Formula	Symmetry	Case	measured	Functional	Result
ScIr3Sn2	P6/mmm, No. 191	-	-	r2SCAN meta-GGA	bulk modulus 173 GPa
Zr2Hg4In2N (0001) surface	P-3m1, No. 164	-	-	r²SCAN+rVV10	work function 4.50 eV
Li2Ge2O5	Ccc2, No. 37	fluorine-on-oxygen substitution	-	the study of a defect in HSE06 (on r²SCAN+rVV10's structures)	dopant donor ionisation energy from the conduction-band edge calculated with HSE06 1.31 eV; EA − E_VBM of the defect (HSE06) 4.05 eV; depth of the deepest CTL from the closest band edge (HSE06 hybrid functional) 1.31 eV
Cs3KLi2(PO4)2	P21/m	-	-	HSE06 hybrid DFT	computed direct gap Eg^dir 5.82 eV
L10 PtCd	-	-	-	r2SCAN meta-GGA	V/N 17.0 A^3/atom
MAX-phase Ti2AlN	-	-	-	r2SCAN meta-GGA	V/N 13.1 A^3/atom
beta-PtO2	Pnnm	-	PtO2 (phase not stated): formation enthalpy -133.98 kJ/mol (298 K)	r2SCAN meta-GGA	formation energy from the elements -0.62 eV atom⁻¹
CrMoO4	P21/c	-	-	r²SCAN+U	formation energy from the elements -2.13 eV atom⁻¹
AcAg2Cd8Tl	I4_1/amd, No. 141	-	-	r2SCAN meta-GGA	V/N 22.7 A^3/atom
ordered Ge0.5Si0.5	P-6m2, No. 187	-	-	the study of doping limits (r²SCAN, against HSE06's band edges)	p-type pinning level E_pin − E_VBM -1.72 eV; n-type dopability limit below the conduction-band minimum (CBM) -0.68 eV
ordered Hf0.5Zr0.5O2	Pban, No. 50	-	-	HSE06 hybrid DFT	V/N 11.1 A^3/atom
SrNiIn4	Cmcm	-	-	r2SCAN meta-GGA	magnetic moment per atom 0.00 μB per atom